At the r²SCAN level, orthorhombic nickel germanide (No. 62) (MnP structure with b < a < c, sheared on the (010) plane in the [100] direction, remaining stresses relaxed to zero) shows a smallest nickel–germanium separation at maximum stress between atoms that were neighbours at zero strain of 2.32 angstrom, a largest separation of initially neighbouring nickel and germanium atoms at the highest stress reached of 2.79 angstrom, a minimum Ni–Ni distance at maximum stress among atoms that are neighbors in the unstrained crystal of 2.7 angstrom and a largest separation of initially neighboring nickel atoms at the highest stress reached of 2.92 angstrom.